* amorphous In-Ga oxide (In:Ga = 1:1), Ga atom (bonded to 4 O at 1.81 to 1.88 Å) (the higher in coupling of 2 such), defect-free, quenched sample 7: DFT-r2SCAN (remark: such values missed their lab check; a learned potential made the glass) ⁷¹Ga C_Q 19.1 MHz, asymmetry parameter η of the electric field gradient tensor 0.41
* amorphous In-Ga oxide (In:Ga = 1:5), Ga atom (bonded to 4 O; 3.05 Å from the defect) at interstitial H (charge -1; as H on metal; nearest metals Ga at 1.6 Å, Ga at 1.9 Å, Ga at 2.6 Å, Ga at 2.9 Å and Ga at 3.0 Å): HSE06 on r2SCAN geometries (remark: such values missed their lab check; a learned potential made the glass; usually not the lowest form at this charge) ⁷¹Ga C_Q 17.5 MHz
* amorphous InGaZnO_x (In/Ga/Zn molar ratio 1/2/1), Ga atom (bonded to 5 O; 3.97 Å from the defect) at an O vacancy holding two H (charge 0; as two H on metals; the missing O was bonded to 2 Ga and 1 Zn; nearest metals Zn at 1.7 Å, Ga at 1.9 Å, Ga at 2.1 Å, Ga at 3.1 Å and Zn at 3.3 Å): HSE06 on r2SCAN geometries (remark: such values missed their lab check; a learned potential made the glass; the sign means little, as η is near 1) ⁷¹Ga C_Q -16.2 MHz
* amorphous InGaZnO_x (In/Ga/Zn molar ratio 1/4/1), Ga atom (bonded to 3 O and 1 H; to 4 O without the defect; 1.48 Å from the defect) at an O vacancy holding one H (charge -1; as H on metal; the missing O was bonded to 2 Ga and 1 Zn; nearest metals Ga at 1.5 Å, Ga at 1.5 Å, Zn at 2.1 Å, Zn at 3.5 Å and Zn at 3.6 Å): LAK on r2SCAN geometries (remark: such values missed their lab check; a learned potential made the glass; metals trap two of the electrons, and in HSE06 such forms are almost never as stable as charge +1) ⁷¹Ga C_Q 9.5 MHz
* a-Ga2O3, Ga atom (bonded to 5 O at 1.86 to 2.04 Å), defect-free quenched configuration #8: HSE06 on r2SCAN geometries (remark: such values missed their lab check; a learned potential made the glass; the sign means little, as η is near 1) ⁷¹Ga C_Q 8.6 MHz
* amorphous ternary oxide containing gallium and zinc in a mole ratio of 2 to 1, Ga atom (bonded to 4 O; 3.63 Å from the defect) at an O vacancy (charge 0; the missing O was bonded to 2 Ga and 1 Zn; nearest metals Ga at 1.4 Å, Ga at 1.7 Å, Zn at 2.3 Å, Ga at 3.1 Å and Ga at 3.1 Å): DFT-r2SCAN (remark: such values missed their lab check; a learned potential made the glass) ⁷¹Ga C_Q -17.1 MHz, asymmetry parameter η of the electric field gradient tensor 0.73
* amorphous Ga-Zn oxide (Ga:Zn = 1:2), Ga atom (bonded to 4 O; 3.94 Å from the defect) at interstitial H (charge -1; as H on metal; nearest metals Zn at 1.7 Å, Zn at 1.8 Å, Zn at 2.7 Å, Zn at 3.0 Å and Zn at 3.3 Å): LAK on r2SCAN geometries (remark: such values missed their lab check; a learned potential made the glass; usually not the lowest form at this charge; includes a lasting rearrangement of the glass) ⁷¹Ga C_Q -18.9 MHz
* amorphous In-Ga-Zn oxide (In:Ga:Zn = 2:1:3), Ga atom (bonded to 4 O at 1.82 to 1.89 Å), defect-free, quenched sample 5: DFT-r2SCAN (remark: such values missed their lab check; a learned potential made the glass; the sign means little, as η is near 1) ⁷¹Ga C_Q -14.6 MHz, asymmetry parameter η of the electric field gradient tensor 0.99